1. GeTeS (I-42d, tetragonal): r²SCAN+rVV10 density 4.22 g/cc, energy above the convex hull of competing phases 64 meV per atom, cohesive energy E_c 3.37 eV atom⁻¹; vs experimental value: GeTeS (α): density = 5.1 g/cm³
2. Li3Nb3Mo4B20 (Imm2): r2SCAN meta-GGA density 5.76 g/cc, energy above the convex hull of competing phases 21 meV per atom, cohesive energy E_c 6.25 eV atom⁻¹, N(E_F) 0.17 per eV per atom
3. CsPbVSe4 (P213, cubic), no spin: r²SCAN+rVV10 density 5.08 g/cc, cohesive energy E_c 3.70 eV atom⁻¹
4. LaMn4Al8 (I4/mmm, tetragonal): r2SCAN meta-GGA density 4.53 g/cc, energy above the convex hull of competing phases 17 meV per atom, cohesive energy E_c 3.85 eV atom⁻¹, N(E_F) 0.35 per eV per atom
5. RuNb2O7 (P21, monoclinic): r²SCAN+rVV10 density 5.63 g/cc, energy above the convex hull of competing phases 73 meV per atom, cohesive energy E_c 6.37 eV atom⁻¹
6. MgCu2Ag (P4mm, tetragonal): r2SCAN meta-GGA density 7.33 g/cc, energy above the convex hull of competing phases 91 meV per atom, cohesive energy E_c 3.11 eV atom⁻¹, N(E_F) 0.30 per eV per atom
7. TiNb2O5 (P63/mmc, hexagonal): r²SCAN+U density 5.48 g/cc, energy above the convex hull of competing phases 312 meV per atom, N(E_F) 0.25 per eV per atom
8. MnP-type FeAs (Pnma): r2SCAN meta-GGA density 7.75 g/cc, energy above the convex hull of competing phases 0 meV per atom, cohesive energy E_c 3.87 eV atom⁻¹, N(E_F) 0.07 per eV per atom; vs experimental value: density = 7.85 g/cm³ (300 K)
9. Ba2CuCoN2 (P21/m, monoclinic): r2SCAN meta-GGA density 5.61 g/cc, energy above the convex hull of competing phases 14 meV per atom, cohesive energy E_c 4.22 eV atom⁻¹
10. BaTa3Zn5 (Pmma, orthorhombic): r2SCAN meta-GGA density 9.33 g/cc, energy above the convex hull of competing phases 79 meV per atom, cohesive energy E_c 3.79 eV atom⁻¹, N(E_F) 0.72 per eV per atom
11. Sc2Si5Sb3 (P3m1, trigonal): r²SCAN+rVV10 density 4.18 g/cc, energy above the convex hull of competing phases 116 meV per atom, cohesive energy E_c 4.43 eV atom⁻¹, N(E_F) 0.14 per eV per atom
12. rock salt stannous selenide (Fm-3m, cubic): vdW-DF3-opt2 density 6.04 g/cc, energy above the convex hull of competing phases -90 meV per atom, N(E_F) 0.01 per eV per atom; vs experimental value: SnSe (orthorhombic, Pnma): density = 6.179 g/cm³ (300 K)
13. Ag2HfGeO5 (Pna21, orthorhombic): r2SCAN meta-GGA density 7.26 g/cc, energy above the convex hull of competing phases 39 meV per atom, cohesive energy E_c 5.25 eV atom⁻¹
14. IrPtSnSiSb (P21): r²SCAN+rVV10 density 11.33 g/cc, energy above the convex hull of competing phases 46 meV per atom
15. Zr3Ti2Mn3 (R-3m, rhombohedral): r2SCAN meta-GGA density 6.22 g/cc, energy above the convex hull of competing phases 30 meV per atom, cohesive energy E_c 4.58 eV atom⁻¹, N(E_F) 0.81 per eV per atom
16. IrVO3 (P-1, triclinic): r²SCAN+U density 9.08 g/cc, energy above the convex hull of competing phases 81 meV per atom, N(E_F) 0.27 per eV per atom
17. K3RuO3 (P42/mnm, tetragonal): r2SCAN meta-GGA density 3.20 g/cc, energy above the convex hull of competing phases 69 meV per atom, cohesive energy E_c 3.78 eV atom⁻¹
18. RuNbO5 (P4/nmm, tetragonal): r²SCAN+rVV10 density 4.80 g/cc, energy above the convex hull of competing phases 283 meV per atom, cohesive energy E_c 5.68 eV atom⁻¹, N(E_F) 0.44 per eV per atom
19. Ti3NbP5 (P3m1, trigonal): r²SCAN+rVV10 density 4.63 g/cc, energy above the convex hull of competing phases 61 meV per atom, cohesive energy E_c 5.45 eV atom⁻¹, N(E_F) 0.38 per eV per atom
20. CsAgFeCrV2O9 (P21/m, monoclinic): r2SCAN meta-GGA density 4.22 g/cc, energy above the convex hull of competing phases 35 meV per atom, cohesive energy E_c 5.24 eV atom⁻¹
21. LaCo4Ru (P-6m2, hexagonal): r2SCAN meta-GGA density 8.51 g/cc, energy above the convex hull of competing phases 136 meV per atom, cohesive energy E_c 4.80 eV atom⁻¹, N(E_F) 1.02 per eV per atom
22. C15 TiFe2: r2SCAN meta-GGA density 6.66 g/cc, energy above the convex hull of competing phases -64 meV per atom, cohesive energy E_c 4.89 eV atom⁻¹, N(E_F) 0.70 per eV per atom
23. ZnSbCl7 (Fddd, orthorhombic): r²SCAN+rVV10 density 3.24 g/cc, energy above the convex hull of competing phases 1 meV per atom, cohesive energy E_c 2.60 eV atom⁻¹
24. selenium monoxide (Ama2, orthorhombic): r²SCAN+rVV10 density 4.49 g/cc, energy above the convex hull of competing phases 382 meV per atom, cohesive energy E_c 2.96 eV atom⁻¹, N(E_F) 0.05 per eV per atom